Simulation summary

* the gas-phase ligand exchange PtCl2(CO)2 + SiH(CH3)3 → PtHCl(CO)2 + SiCl(CH3)3: ωB97X-D3(BJ) r(Pt–Cl) of the reacting bond in the first reactant 2.28 Å, Mayer bond order of the first reactant's reacting platinum–chlorine bond 0.81, Hirshfeld charge q_Pt in reactant 1 0.33 e, Si–H interatomic distance for the bond undergoing reaction in the second reactant 1.49 Å, Mayer bond order of the reacting Si-H bond in the second reactant 0.94, Hirshfeld charge on Si in the second reactant 0.36 e
* the reaction CH2CH* + O* → CH2C* + OH* on Ni(111): harmonic transition-state theory on r2SCAN+rVV10//rev-vdW-DF2 (remark: the same calculation in rev-vdW-DF2 missed its lab check on barriers) log10 of the forward reaction rate per site in s⁻¹ at unit coverages and 200 °C 2.9, log10 of the forward reaction rate per site in s⁻¹ at unit coverages and 300 °C 4.8, log10 of the forward reaction rate per site in s⁻¹ at unit coverages and 400 °C 6.1, lg(k_rev/s⁻¹) at 300 °C, site-normalised, unit coverages 2.6
* gas-phase dissociative ionization e⁻ + AlMe2(StBu) → AlMe2⁺ + StBu + 2 e⁻: B2GP-PLYP-D3(BJ)//ωB97X-D3(BJ) (remark: not checked against measurements) thermochemical threshold Eth(0 K) 10.05 eV
* the reaction CH3C(O)2CHC(CH3)O* → acac* + O* on Mo(111), acac: acetylacetonate: harmonic transition-state theory on rev-vdW-DF2 (remark: this method missed its lab check on barriers) log10(k1/s⁻¹), forward step, T = 200 °C 9.4, log10(k1/s⁻¹), forward step, T = 300 °C 10.1, log10(k1/s⁻¹), forward step, T = 400 °C 10.6, lg(k_rev/s⁻¹) at 300 °C, site-normalised, unit coverages 2.5